association complex formed by BBr2CH3 and Al(CH3)3 in the gas phase before they exchange ligands to yield BBr(CH3)2 and Al(CH3)2Br, total electron spin 0; ωB97X-D3(BJ); relative entropy at 298 K and 1 bar (vs. separated reactants): -210.1 J/(mol K); C–Al distance for the extra bond between the two reactants: 2.16 Å; Mayer bond order of the additional C–Al bond between the two reactants: 0.40; H–Al distance for the extra bond between the two reactants: 2.04 Å; Mayer bond order of the additional H–Al bond between the two reactants: 0.12; B–Al distance for the extra bond between the two reactants: 2.31 Å
amorphous GaZnO_x (Ga/Zn = 1/5), Ga atom (neighbours O at 1.81, 1.82, 1.86 and 1.88 Å; nearest metal Zn at 2.87 Å; 4.73 Å from the defect) at an O vacancy holding one H (charge 0; as H on metal; the missing O was bonded to 1 Ga and 2 Zn; nearest metals Ga at 1.8 Å, Zn at 1.9 Å, Zn at 1.9 Å, Zn at 3.2 Å and Zn at 3.3 Å); r2SCAN (remark: a learned potential made the glass; it may ionize in a larger cell; this form is never the stable one in HSE06); local s spin magnetization inside the PAW sphere: 0.002 electrons; p-projected spin density integrated over the atomic PAW sphere: 0.001 electrons; on-site d spin population (PAW sphere): 0.001 electrons
a parallel bilayer of WSi2N4 sliding from AbBcBbA BcCaCcB to AbBcBbA CaAbAaC stacking, under a vertical pressure of 4 GPa, sites lettered from the bottom, anions in capitals; rev-vdW-DF2 (remark: not checked against measurements; this method probably binds layers somewhat too strongly); potential energy barrier for sliding one layer over the other: 25.67 meV per unit cell; area-normalized sliding barrier: 3.503 meV/Å²
bare Si(100) slab with p(2×2) dimer buckling, C atom (in C2H6N; bonded to 3 H and N; one of 2 alike) of reacted Ta(NMe2)5 (split into C6H18N3Ta (on Si) and 2 × C2H6N (on Si)), surface coverage 0.85 nm⁻²; PBEsol ΔSCF on r²SCAN+rVV10 geometries (remark: not checked against measurements; other products may be lower); C 1s binding energy shift with respect to C bonded to 3 H and N in gaseous pentakis(dimethylamido)tantalum: -0.33 eV
H interstitial near the amorphous Y2O3/amorphous SiO2 interface, 5.6 Å into amorphous Y2O3 from interface 2, bonded to 1 O + 1 Y at charge +1 and to 4 Y at charge -2; HSE06 (remark: one site in one model; a metastable level; the H stays a proton, with its electrons on the stack's own atoms; this method missed its lab check; includes rebonding); vertical transition level relative to the a-Y2O3 valence band maximum, q = +1 → 0: 5.19 eV; Franck-Condon relaxation energy in charge state 0 after the vertical transition from +1: 1.34 eV; vertical transition level relative to the a-Y2O3 valence band maximum, q = 0 → +1: 2.54 eV; Franck-Condon relaxation energy in charge state +1 after the vertical transition from 0: 1.31 eV; mass-weighted displacement ΔQ between charge states +1 and 0: 5.9 amu^½ Å
atomic fluorine incorporated interstitially just below the (111)-oriented Pd surface, weakest-bound F at 10.1 atoms/nm² (6/cell), most stable subsurface site at depth ≤ 2.15 Å, others still adsorbed; r²SCAN+rVV10 on rescaled rev-vdW-DF2 geometries (remark: the same calculation in rev-vdW-DF2 missed its lab check on pure metals; a host atom moved far off its site; metastable, as a structure with a displaced host atom lies lower; reference state: metastable, as a structure with a displaced host atom lies lower); energy relative to the F adatom: 0.32 eV
Al3Pd2 (P-3m1), isolated [10-10] nanowire with a diameter of 0.74 nm, made, wire stoichiometry Al12Pd8, 20 atoms in the 1D unit cell; r2SCAN (remark: not checked against measurements; partly reconstructed from the ideal cut; a lower structure may have been missed); E − E_bulk per atom at 0 K: 0.880 eV per atom; surface excess energy based on nominal area at 0 K: 1.65 J m⁻²
diamond (C), substitutional palladium impurity (Pd_C), charge +1, spin 1/2, about C3v symmetry, nucleus: C with 4 C at 1.49 to 1.56 Å and 1 Pd at 2.51 Å, 1.49 Å from the atom with the most spin, mean of 3 alike; HSE06; A_iso(¹³C): -20.5 MHz; dipolar ¹³C hyperfine coupling constant T (A∥ = a_iso + 2T): 1.00 MHz; N↑ − N↓ in the atom's Voronoi cell: -0.001 electrons; integrated s spin density inside the atomic PAW sphere: -0.003 electrons; p-projected spin magnetization within the atom's PAW sphere: -0.012 electrons
the reactant complex of the gas-phase protolysis InCl3 + (CH3)2NNH2 → In(CH3N(CH3)NH)Cl2 + HCl, singlet; r²SCAN-D4//ωB97X-D3(BJ) (remark: not checked against measurements); ΔH_298 with respect to the isolated reactants: -143.7 kJ/mol
HCOOH* → HCOO* + H* on acac-precovered Rh(211) (1.7 acac/nm²), 1.78 nm² cell, acac: acetylacetonate; harmonic transition-state theory on r²SCAN+rVV10//rev-vdW-DF2 (remark: the same calculation in rev-vdW-DF2 missed its lab check on clean surfaces' barriers; the slab's lower magnetic state isn't used); base-10 logarithm of the forward reaction rate constant in s⁻¹ at 200 °C: 11.2; base-10 logarithm of the forward reaction rate constant in s⁻¹ at 300 °C: 11.5; base-10 logarithm of the forward reaction rate constant in s⁻¹ at 400 °C: 11.7; log10(k_rev/s⁻¹) at 300 °C, per site at unit coverages: 2.2
one Cs atom on free-standing monolayer 1H-MoS2 with three empty S columns about one ring, where it lands, in a periodic sheet of 75 atoms; HSE06+rVV10 on r²SCAN+rVV10 geometries; absolute HOMO level on the vacuum scale, atom side: -5.10 eV; bottom empty electronic level, measured from the vacuum level on the side where the atom sits: -4.14 eV
hcp Ru(0001) / 4 atomic planes of bcc Nb(110) / hcp Ru(0001) junction, lowest layer named first, shared in-plane supercell holding 11:9:11 surface cells, peak strain 0.2%, angle between close-packed rows across the lower interface 5°, across the upper 5°; PBEsol + Landauer transport (remark: the same calculation in r2SCAN missed its lab check on sharp joins of pure metals; an idealized interface); Sharvin-corrected specific resistance: 1.31 fΩ m²; average probability of electron reflection: 68.8 %; specific Landauer conductance (per unit area): 0.5245 ×10¹⁵ S/m²